SiO2(101) (α-cristobalite, 4.9 single silanols/nm²), band of the bend of OH bonded to Hf and Si (mixed with the Si-O stretch of OH bonded to Si; bend of OH bonded to Si; 2 modes per cell) at the reacting site before the step Hf-O-H* + SiH3(NiPr2) → Hf-O-SiH3* + HNiPr2 (earlier: HfCl4 binds at O-H and loses Cl as HCl, then H2O replaces the grafted group's Cl with OH, releasing HCl (three times)), 1.6 nm² surface cell by rev-vdW-DF2 (remark: not checked against measurements) -> infrared band strength per cell for out-of-plane polarisation 15 km/mol